* one Sb dopant at a first-layer Ru lattice site of the Ru(0001) slab: BEEF-vdW on rescaled rev-vdW-DF2 geometries (remark: the same calculation in rev-vdW-DF2 missed its lab check on pure metals) Sb-on-Ru defect formation energy E_f (chemical potentials: gas-phase SbH3 − 3/2 H2 for Sb, elemental solid for Ru) -3.05 eV, energy of the impurity at this site relative to the same kind of site 4.2 Å deep (negative means more stable here) -2.54 eV
* single Sn_Si defect 0.5 Å beneath the Si-terminated t-MoSi2(112) surface: RPBE on rescaled rev-vdW-DF2 geometries (remark: the same calculation in rev-vdW-DF2 missed its lab check on pure metals) Sn-for-Si substitution energy vs. α-Sn(s) and Si(s) 0.24 eV, energy of the impurity at this site relative to the same kind of site 4.4 Å deep (negative means more stable here) -1.72 eV
* substitutional Mg at a site 4.4 Å below the Ir(111) surface: BEEF-vdW on rescaled rev-vdW-DF2 geometries (remark: the same calculation in rev-vdW-DF2 missed its lab check on pure metals) substitutional energy of Mg at the Ir site (μ_Mg and μ_Ir from the pure solids) -0.48 eV
* P in place of one Si atom in the top plane of the Si-terminated MnP-type RhSi(011) surface, axes b < a < c: r2SCAN+rVV10 on rescaled rev-vdW-DF2 geometries (remark: the same calculation in rev-vdW-DF2 missed its lab check on pure metals) P-on-Si defect formation energy E_f (chemical potentials: gas-phase PH3 − 3/2 H2 for P, elemental solid for Si) -0.25 eV, energy of the impurity at this site relative to the same kind of site 4.2 Å deep (negative means more stable here) -0.22 eV
* single F_Si defect 5.6 Å beneath the Si-terminated ZrSi2(021) surface, axes c < a < b: r2SCAN+rVV10 on rescaled rev-vdW-DF2 geometries (remark: the same calculation in rev-vdW-DF2 missed its lab check on pure metals) energy to replace one silicon atom with fluorine, referred to gaseous HF less half a molecule of H2 and to solid silicon 1.03 eV
* Si_Ni defect at a site 4.0 Å under the (111) surface of ferromagnetically ordered Ni: RPBE on rescaled rev-vdW-DF2 geometries (remark: the same calculation in rev-vdW-DF2 missed its lab check on pure metals) Si-for-Ni substitutional energy E_subst (reference states: pure solid Si, pure ferromagnetic solid Ni) -1.46 eV
* one tantalum atom incorporated on the aluminum sublattice in the outermost plane of the aluminum-terminated (110) face of Al3Ta: RPBE on rescaled rev-vdW-DF2 geometries (remark: the same calculation in rev-vdW-DF2 missed its lab check on pure metals) substitutional energy of Ta at the Al site (μ_Ta and μ_Al from the pure solids) 1.99 eV, energy of the impurity at this site relative to the same kind of site 5.3 Å deep (negative means more stable here) 0.69 eV
* Nb in place of one Ti atom 1.8 Å below the Si-terminated C54-TiSi2(111) surface, axes a < b < c: RPBE on rescaled rev-vdW-DF2 geometries (remark: the same calculation in rev-vdW-DF2 missed its lab check on pure metals; the clean surface is partly reconstructed) substitutional energy of Nb at the Ti site (μ_Nb and μ_Ti from the pure solids) 0.12 eV